formula	system	functional	remark	result
indium substituting for aluminum at the 180-degree domain wall on (11-20) in wurtzite AlN	armchair-type IDB, defect with net charge 0e, defect coverage of one per 107 Å², planar wall displacement	HSE06 on r2SCAN+rVV10 geometries	not checked against measurements	easier-direction activation barrier for a domain-wall step across the defect 1.988 eV; barrier to the wall stepping through the defect in the less favorable direction 1.988 eV; overall DW propagation barrier across the defect site (easier direction) 2.227 eV; highest overall energy barrier for domain-wall motion past the defect in the harder direction 2.227 eV; barrier to domain-wall motion in the defect-free reference, same wall area 2.017 eV
individual Ir ad-atom on Ir(111) whose topmost layer has one in four atoms replaced by Ga	-	r2SCAN+rVV10	this method missed its lab check on metal adatoms; the added element's arrangement is assumed	adatom binding energy relative to the free atom (negative = bound) -5.641 eV